VIn3O4Cl4 (Fmm2); HSE06+D3(BJ); GH: 27.31 GPa; Young's modulus E in the Hill approximation: 67.43 GPa; maximum site-projected spin moment: 1.647 Bohr magnetons; Hill-averaged Poisson ratio: 0.235
tetragonal Zn3PdBa (I4mm); PET-OMAD-S (machine-learned potential); GH: 17.87 GPa; Young's modulus E in the Hill approximation: 48.41 GPa; C11: 81.11 GPa; C12: 30.76 GPa; C13: 49.71 GPa; C33: 80.58 GPa
tetragonal Al5P2AsBi2 (I-4m2); PET-MAD-S 1.6 (machine-learned potential); GH: 34.71 GPa; Young's modulus E in the Hill approximation: 87.55 GPa; C11: 109.8 GPa; C12: 27.78 GPa; C13: 45.21 GPa; C33: 93.72 GPa
tetragonal NiPt2Mo (P4/mmm); EAM (force field); GH: 39.36 GPa; Young's modulus E in the Hill approximation: 110.4 GPa; C11: 290.7 GPa; C12: 133.5 GPa; C13: 181.0 GPa; C33: 180.5 GPa
rhombohedral ordered Ge0.125Si0.875C (R3m); PET-OMat-S+D3(BJ) (machine-learned potential); GH: 182.2 GPa; Young's modulus E in the Hill approximation: 426.6 GPa; C11: 482.0 GPa; C12: 108.8 GPa; C13: 56.32 GPa; C33: 534.4 GPa
orthorhombic MoSrO4 (Cmcm); GGA-PBEsol; GH: 17.86 GPa; Young's modulus E in the Hill approximation: 47.53 GPa; Hill-averaged Poisson ratio: 0.330; isotropic aggregate VP: 4.101 km s⁻¹; vt (polycrystal): 2.064 km s⁻¹; vs observed: MoSrO4 (I41/a): shear modulus = 33 GPa, Young's modulus = 87 GPa, Poisson's ratio = 0.3, longitudinal speed of sound = 5.079 km/s (Hill average from single-crystal elastic constants, ultrasonic pulse), transverse speed of sound = 2.712 km/s (Hill average from single-crystal elastic constants, ultrasonic pulse)
Ge (P43212); GGA-PBEsol; GH: 47.68 GPa; Young's modulus E in the Hill approximation: 113.5 GPa; total energy with respect to the diamond structure: 106.7 meV atom⁻¹; Hill-averaged Poisson ratio: 0.190; Vickers hardness predicted by an empirical model: 7.200 GPa; vs observed: Ge (Fd-3m): shear modulus = 55 GPa (polycrystal, 298 K), Young's modulus = 130.3 GPa (298 K, quasi-isotropic), Poisson's ratio = 0.28, microindentation hardness = 800 kgf/mm² (single crystal)
SrAl2Zn2Ga2 (R-3m); PET-OMat-S (machine-learned potential); GH: 15.05 GPa; Young's modulus E in the Hill approximation: 40.44 GPa; C11: 77.68 GPa; C12: 48.52 GPa; C13: 18.17 GPa; C33: 69.80 GPa
Cd6SeTe5 (R3); Stillinger-Weber (force field); GH: 21.34 GPa; Young's modulus E in the Hill approximation: 55.17 GPa; C11: 74.23 GPa; C12: 31.10 GPa; C13: 27.56 GPa; C33: 77.62 GPa
trigonal Al2NP (P3m1); MACE-MPA-0 (machine-learned potential); GH: 47.85 GPa; Young's modulus E in the Hill approximation: 126.2 GPa; C11: 165.7 GPa; C12: 79.80 GPa; C13: 84.83 GPa; C33: 228.1 GPa
orthorhombic ordered AlP0.5As0.25Sb0.25 (Pmm2); PET-MAD-S 1.6+D3(BJ) (machine-learned potential); GH: 39.06 GPa; Young's modulus E in the Hill approximation: 98.61 GPa; maximum zone-centre vibrational frequency of the computational cell: 406.9 cm⁻¹; Hill-averaged Poisson ratio: 0.262; Vickers hardness predicted by an empirical model: 5.898 GPa; isotropic aggregate VP: 6.030 km s⁻¹
InGaSe2 (P-1); SevenNet-0 (machine-learned potential); GH: 7.29 GPa; Young's modulus E in the Hill approximation: 18.59 GPa; maximum zone-centre vibrational frequency of the computational cell: 258.2 cm⁻¹; Hill-averaged Poisson ratio: 0.274; isotropic aggregate VP: 2.194 km s⁻¹; vt (polycrystal): 1.224 km s⁻¹
monoclinic ordered Cd0.5Zn0.5Sn0.5Ge0.5O2 (Pm); MACE-MPA-0 (machine-learned potential); GH: 16.78 GPa; Young's modulus E in the Hill approximation: 43.13 GPa; maximum zone-centre vibrational frequency of the computational cell: 535.8 cm⁻¹; Hill-averaged Poisson ratio: 0.285; isotropic aggregate VP: 3.173 km s⁻¹; vt (polycrystal): 1.740 km s⁻¹
tetragonal PtMo2Ti3 (P4/mmm); PET-OMat-S (machine-learned potential); GH: 30.24 GPa; Young's modulus E in the Hill approximation: 85.78 GPa; C11: 223.2 GPa; C12: 164.5 GPa; C13: 135.3 GPa; C33: 260.4 GPa
tetragonal ordered YZrZn1.5Cd0.5 (I4mm); PET-MAD-S 1.6 (machine-learned potential); GH: 22.50 GPa; Young's modulus E in the Hill approximation: 61.27 GPa; maximum zone-centre vibrational frequency of the computational cell: 182.7 cm⁻¹; ΔH_mix relative to YZrZn2 (P4/mmm) and YZrCd2 (P4/mmm): 17.58 meV atom⁻¹; Hill-averaged Poisson ratio: 0.362; isotropic aggregate VP: 3.991 km s⁻¹
orthorhombic Al3P2As (C222); PET-OMAD-S (machine-learned potential); GH: 40.03 GPa; Young's modulus E in the Hill approximation: 102.5 GPa; Hill-averaged Poisson ratio: 0.280; Vickers hardness predicted by an empirical model: 6.044 GPa; isotropic aggregate VP: 6.794 km s⁻¹; vt (polycrystal): 3.754 km s⁻¹